Within r2SCAN, Y2Co15Cu2 (C2) is found to have a crystal density of 8.17 g/cm3, an energy above the lowest-energy combination of other phases of 24 meV/atom, an E_coh per atom of 4.63 eV per atom and a DOS(EF) of 0.78 per eV per atom.
Within r²SCAN+U, lithium nickel aluminum oxide (Li2NiAlO4) (P2/c) is found to have a crystal density of 4.15 g/cm3 and an energy above the lowest-energy combination of other phases of 4 meV/atom.
yttrium oxybromide (YOBr) (P4/nmm) was studied in r²SCAN+rVV10, where its crystal density equals 5.08 g/cm3, its energy above the lowest-energy combination of other phases equals -109 meV/atom and its E_coh per atom equals 6.16 eV per atom.
Within PBE, ZrBr (Pnma) is found to have a crystal density of 6.26 g/cm3, an energy above the lowest-energy combination of other phases of 639 meV/atom, an E_coh per atom of 4.16 eV per atom and a DOS(EF) of 0.61 per eV per atom.
Within r2SCAN, cadmium titanium oxide (CdTiO3) (R3c) is found to have a crystal density of 6.12 g/cm3, an energy above the lowest-energy combination of other phases of 30 meV/atom and an E_coh per atom of 5.37 eV per atom. Experiment gives CdTiO3 (orthorhombic, Pnma) a density of 6.5 g/cm³ (298 K).
Co2Ga2Se2S3 (C2) was studied in r2SCAN, where its crystal density equals 4.43 g/cm3, its energy above the lowest-energy combination of other phases equals 20 meV/atom and its E_coh per atom equals 3.85 eV per atom.
Within r²SCAN+U, LiNiFeV2O8 (P-1) is found to have a crystal density of 4.21 g/cm3 and an energy above the lowest-energy combination of other phases of 26 meV/atom.
Within r2SCAN, RuSbS (P21/c) is found to have a crystal density of 7.63 g/cm3, an energy above the lowest-energy combination of other phases of -40 meV/atom and an E_coh per atom of 4.47 eV per atom. Measurements on it find a density of 7.76 g/cm³ (arsenopyrite type, 298 K, X-ray density).
Within r²SCAN+rVV10, radium silver cadmium antimonide (RaAg2CdSb2) (P21/m) is found to have a crystal density of 7.90 g/cm3, an energy above the lowest-energy combination of other phases of 47 meV/atom, an E_coh per atom of 2.93 eV per atom and a DOS(EF) of 0.21 per eV per atom.
Within r²SCAN+U, silver molybdenum fluoride (AgMoF4) (I41md) is found to have a crystal density of 5.07 g/cm3 and an energy above the lowest-energy combination of other phases of 65 meV/atom.
T′-phase lanthanum cuprate was studied in PBE, where its crystal density equals 6.58 g/cm3, its energy above the lowest-energy combination of other phases equals -5 meV/atom, its E_coh per atom equals 6.11 eV per atom and its DOS(EF) equals 0.11 per eV per atom. Experiment gives La2CuO4 (Cmce) a density of 7.03 g/cm³ (single crystal, annealed in N2).
potassium indium tin sulfide (KInSn2S6) (Cmcm) was studied in r²SCAN+rVV10, where its crystal density equals 3.51 g/cm3, its energy above the lowest-energy combination of other phases equals 1 meV/atom and its E_coh per atom equals 3.69 eV per atom. Measurements on KInSn2S6 (trigonal) find a density of 3.162 g/cm³ (100 K, calculated from X-ray cell).
Within r²SCAN+rVV10, CsSnI2Br perovskite (P4/mmm) is found to have a crystal density of 4.43 g/cm3, an energy above the lowest-energy combination of other phases of 25 meV/atom and an E_coh per atom of 2.87 eV per atom.
cesium manganese scandium selenide (CsMnScSe3) (Cmcm) was studied in r²SCAN+rVV10, where its crystal density equals 4.65 g/cm3 and its E_coh per atom equals 4.35 eV per atom.
La2SbO2 (Cmce) was studied in PBE, where its crystal density equals 6.05 g/cm3, its energy above the lowest-energy combination of other phases equals -82 meV/atom and its E_coh per atom equals 6.19 eV per atom.
Within r²SCAN+rVV10, K2Be5C3N8 (Pmm2) is found to have a crystal density of 1.84 g/cm3, an energy above the lowest-energy combination of other phases of 35 meV/atom and an E_coh per atom of 5.38 eV per atom.